compound & system & functional & remark & result \\
\hline
HfSSe (S-Hf-Se from the bottom) on HfSe2 bilayer sliding from AbC AcB to AbC BaC stacking & sites labeled bottom to top, uppercase for anions and lowercase for cations, strained to the same lattice parameter & LDA & not checked against measurements & in-plane lattice constant 3.645 angstrom \\
an antiparallel bilayer of CaI2 sliding from AbC AcB to AbC BaC stacking & sites lettered from the bottom, anions in capitals & LDA & not checked against measurements & lattice const. (fixed to the 1L value) 4.349 angstrom; shift in the vacuum electrostatic potential step, Δ(V_above − V_below) 6.2 mV; switchable 2D polarization (half the absolute change in out-of-plane dipole moment per unit area) 0.027 pC/m; interlayer slip barrier 16.52 meV per unit cell; energy barrier per unit area for interlayer sliding 1.009 meV/Å^2; peak shear stress between the layers 209 MPa \\
bilayer of GaSe-type GaInS2 (S-In-Ga-S from the bottom) on ZrS2 sliding from AbC AbbA to AbC BccB stacking & sites labeled bottom to top, uppercase for anions and lowercase for cations, strained to the same lattice parameter & rev-vdW-DF2 & not checked against measurements & in-plane lattice constant 3.695 angstrom; shift in the vacuum electrostatic potential step, Δ(V_above − V_below) -12.5 mV; switchable 2D polarization (half the absolute change in out-of-plane dipole moment per unit area) 0.055 pC/m; peak interlayer shear stress (out of AbC AbbA stacking) 378 MPa \\
WSSe bilayer sliding from AbA BcB to AbA CaC stacking, lower layer Se-W-S and upper layer S-W-Se from the bottom & under +2% biaxial strain, stacking listed bottom to top, anions in uppercase & rev-vdW-DF2 & not checked against measurements & fixed lattice constant (a = (1 + ε)a_monolayer at the applied strain ε) 3.298 angstrom; shift in the vacuum electrostatic potential step, Δ(V_above − V_below) 157.0 mV; switchable 2D polarization (half the absolute change in out-of-plane dipole moment per unit area) 0.695 pC/m; monolayer C11^2D 117.9 N/m; monolayer C12^2D 23.3 N/m \\
bilayer of α-In2Se3-type In2Te3 (fourfold side down) sliding from AbBcA BaAcB to AbBcA CbBaC stacking & stacking written from the bottom layer up, anion sites capitalized & rev-vdW-DF2 & not checked against measurements; a layer's own planes slip at some shifts, so it may keep its form only by symmetry & lattice const. (fixed to the 1L value) 4.347 angstrom \\
a bilayer of PtSSe (S-Pt-Se from the bottom) sliding from AbC AbC to AbC BcA stacking & sites lettered from the bottom, anions in capitals & optB86b-vdW & not checked against measurements & lattice const. (fixed to the 1L value) 3.625 angstrom; shift in the vacuum electrostatic potential step, Δ(V_above − V_below) 107.3 mV; switchable 2D polarization (half the absolute change in out-of-plane dipole moment per unit area) 0.475 pC/m \\
parallel bilayer of CdI2-type ZnI2 sliding from AbC AbC to AbC BcA stacking & stacking written from the bottom layer up, anion sites capitalized & rev-vdW-DF2 & not checked against measurements & lattice const. (fixed to the 1L value) 4.040 angstrom \\
a bilayer of GaSe-type Ga2SSe (Se-Ga-Ga-S from the bottom) on GaS sliding from AbbA BccB to AbbA CaaC stacking & sites lettered from the bottom, anions in capitals, strained to a common lattice & LDA & not checked against measurements & in-plane lattice constant 3.574 angstrom; shift in the vacuum electrostatic potential step, Δ(V_above − V_below) 50.0 mV; switchable 2D polarization (half the absolute change in out-of-plane dipole moment per unit area) 0.221 pC/m; sliding barrier (out of AbbA CaaC stacking) 14.42 meV per unit cell; sliding barrier per area (out of AbbA CaaC stacking) 1.303 meV/Å²; sliding barrier (out of AbbA BccB stacking) 10.95 meV per unit cell \\